compound & symmetry & system & theory & remark & result \\
\hline
cleavage of adsorbed SiBrI₂ into adsorbed SiI₂ and one Br adatom on the Si-terminated (021) face of TiSi₂ in the C49 structure (lattice constants ordered a < c < b) & - & - & optB88-vdW//rev-vdW-DF2 & the same calculation in rev-vdW-DF2 missed its lab check; the surface itself rearranges; an adsorbate has partly split; the barrier may be far too high, as the path may not begin at the reactant's lowest pose; an earlier saddle may be higher & activation barrier from the adsorbed reactant 0.49 eV \\
clean Mo(110) & - & Cl atom (in Cl2Ti; bonded to Ti, and to Mo of the surface) of the adsorbed product of the step TiCl3* → TiCl2* + Cl* (earlier: TiCl4 dissociates at its bond to Cl), at a coverage of 0.89/nm² & PBEsol ΔSCF on r2SCAN+rVV10 geometries & not checked against measurements; the product may have lower forms & core-level Cl 2p3/2 binding-energy shift (relative to Cl bonded to Ti in gaseous TiCl4, after adding the adsorbate-free surface's work function) -2.29 eV \\
hydroxyl-terminated α-Al₂O₃(0001) (15.3 μ-OH/nm²) & - & gain peak (mostly the antisymmetric deformation of CH3 bonded to Si) in the infrared difference spectrum (after less before, reacting groups only, field normal to the surface, 20 cm-1 line width) of the step O-H* + SiMe3(NMe2) → O-SiMe3* + HNMe2, in-plane cell area of 1.4 nm² & r2SCAN+rVV10 & not checked against measurements; the product may have lower forms & infrared intensity gained (per cell, as that of one line of the same height) 5.6 km/mol \\
surface-hydroxylated m-ZrO₂(-111) having 4.5 bridging hydroxyls (OH) per nm² and then taking up 1.5 HF/nm² & - & surface area of 1.33 nm² per cell & r2SCAN+rVV10 & a rebuilt layer, which a real surface needn't reach; from a provisional projection & mean ICOHP of the intact back bonds to Zr before the modification (surface O bonded to 1 H of the added atoms) -2.55 eV; mean ICOHP of the intact back bonds to Zr after the modification (surface O bonded to 1 H of the added atoms) -2.82 eV \\
cyclo[CH2CH2CH2CH2CH2CH2CHCH] adsorbed on Si-terminated IrSi(011) (axes b < a < c) & - & - & rev-vdW-DF2 & - & shortest bond from adsorbate C to surface Ir 2.22 Å; shortest bond from adsorbate C to surface Si 1.90 Å; longest C-C bond length within the adsorbate 1.54 Å \\
F⁺ fragment ion production via e⁻ + SiF₃(SH) → SiF₂(SH) + F⁺ + 2e⁻ in the gas phase & - & - & CCSD(T)//ωB97X-D3(BJ) & not checked against measurements & thermochemical threshold energy at 0 K 24.25 eV \\
the gas-phase dissociative electron attachment e⁻ + GeH2Cl2 → GeHCl2 + H⁻ & - & - & B2GP-PLYP-D3(BJ)//ωB97X-D3(BJ) & not checked against measurements & thermochemical threshold energy at 0 K 2.84 eV \\
CuNbTe₂ & P2₁/m, no. 11 & r²SCAN meta-GGA geometry, axes labelled c, a, b from longest to shortest & HSE06 + Boltzmann transport with a constant relaxation time & the same calculation in r2SCAN missed its lab check on Hall coefficients for a constant mean free path; so anisotropic that a polycrystal's value can lie far from the mean & ordinary weak-field Hall coefficient at 295 K (negative if electron-like) (averaged over directions) 5.71 ×10⁻¹⁰ m³/C \\
amorphous InGaZnO₄ & - & Ga atom (bonded to 4 O; 3.10 Å from the defect) at an O vacancy holding two H (charge 0; as two H on metals; the missing O was bonded to 2 Ga and 1 Zn; nearest metals Ga at 1.9 Å, Zn at 2.1 Å, Ga at 2.5 Å, Ga at 3.1 Å and Zn at 3.4 Å) & HSE06 on r2SCAN geometries & such values missed their lab check; a learned potential made the glass; the sign means little, as η is near 1 & quadrupole coupling C_Q of ⁷¹Ga -17.8 MHz \\
gas-phase reaction Sn(vinyl)4 → SnH(vinyl)3 + C2H2 & - & - & r2SCAN-D4//PBE0-D3(BJ) & not checked against measurements & reaction enthalpy at 298 K 167.0 kJ/mol \\
amorphous 1:2:1 indium-gallium-zinc oxide & - & H atom (neighbours Ga at 1.60 Å (which has 3 O), Ga at 2.20 Å (3 O), In at 2.23 Å (4 O); nearest O at 2.65 and 2.69 Å) at an O vacancy holding one H (charge 0; as H on metal; the missing O was bonded to 1 In, 2 Ga and 1 Zn; nearest metals Ga at 1.7 Å, In at 1.8 Å, Ga at 2.1 Å, Zn at 2.6 Å and Zn at 3.6 Å) & LAK on r2SCAN geometries & not checked against measurements; a learned potential made the glass; this form is never the stable one in HSE06 & isotropic ¹H hyperfine coupling 105 MHz; principal ¹H hyperfine value (smallest in size) 96.0 MHz; principal ¹H hyperfine value (middle in size) 98.0 MHz; principal ¹H hyperfine value (largest in size) 121 MHz \\
homogeneous gas-phase protolytic reaction between Al(CH₃)₂Cl and HCOOH producing Al(HCOO)(CH₃)₂ and HCl & - & - & transition-state theory with Eckart tunneling on ωB97M-V//ωB97X-D3(BJ) & this method missed its lab check on rates; overstated, as the saddle lies below the reactants & log10 of the rate constant in cm³ molecule⁻¹ s⁻¹ (100 °C, high-pressure limit) -11.9; log10 of the rate constant in cm³ molecule⁻¹ s⁻¹ (200 °C, high-pressure limit) -12.4; log10 of the rate constant in cm³ molecule⁻¹ s⁻¹ (300 °C, high-pressure limit) -12.6; log10 of the rate constant in cm³ molecule⁻¹ s⁻¹ (400 °C, high-pressure limit) -12.7 \\
Ta(NH)I* on the N-terminated ε-TaN(10-11) surface & - & - & rev-vdW-DF2 & this method missed its lab check & formation energy (against Ta(s), HI(g), NH3(g) and H2(g)) -3.28 eV \\
Ge-substituted Pca2₁ Hf₀.₅Zr₀.₅O₂, 6.25% of cation sites & - & (111)-oriented film, ε = -2% (biaxial), one Hf₁₅Zr₁₅Ge₂O₆₄ special quasirandom structure, monodomain, x1 along the long cell axis, x3 along P referenced to fluorite & PBEsol & not checked against measurements & piezoelectric constant d33,f of a clamped film (along its normal) -10.00 pm/V \\
α-cristobalite SiO2(101) with 4.9 single silanols per nm² & - & band of the antisymmetric C-H stretch of CH3 bonded to O (2 modes per cell) at the reacting site after the step O-H* + Hf(MeCp)2Me(OMe) → O-Hf(MeCp)2(OMe)* + CH4, 1.6 nm² cell & PBEsol & the product may have lower forms & mean length of the stretching bonds 1.105 Å \\
the reaction CH3CCH* → CH3C* + CH* on Al-terminated Al3Ti(110) & - & - & rev-vdW-DF2 & - & C-C distance in the transition state (breaking bond) 2.10 Å; magnitude of the transition state's imaginary frequency (rigid slab) 288 cm-1; net Bader charge on the adsorbate in the transition state -2.95 e; zero-point correction to the forward barrier -0.06 eV \\